Q: What does HSE06 on r2SCAN geometries give for an O atom (neighbours Ga at 1.83 Å (which has 4 O), Ga at 1.92 Å (3 O), In at 2.18 Å (6 O); 3.03 Å from the defect) at an O vacancy holding one H (charge -1; as H on metal; the missing O was bonded to 2 Ga and 1 Zn; nearest metals Ga at 1.6 Å, Zn at 1.6 Å, Ga at 1.9 Å, Zn at 3.6 Å and Ga at 3.8 Å) in glassy InGaZnO4 (remark: such values missed their lab check; a learned potential made the glass; metals trap two of the electrons, and in HSE06 such forms are almost never as stable as charge +1; includes a lasting rearrangement of the glass)?
A: The ¹⁷O quadrupole coupling C_Q (eQV_zz/h) is 6.53 MHz and the EFG tensor asymmetry is 0.16.